{"compound": "a free-standing (101) film of 4 cation layers cut from polar orthorhombic (Pca21) HfO2", "system": "polar axis c, with 1 × (OH⁻ added on the positive face and H⁺ added on the negative face) per 36 Å² cell", "method": "r²SCAN+rVV10", "remark": "not checked against measurements", "surface stress f_xx (x along the 5.01 Å cell edge, tensile > 0) [N/m]": 0.08, "in-plane surface stress normal to the 5.01 Å lattice vector (positive = tensile) [N/m]": 5.06, "surface shear stress magnitude along the 5.01 Å cell vector [N/m]": 1.65}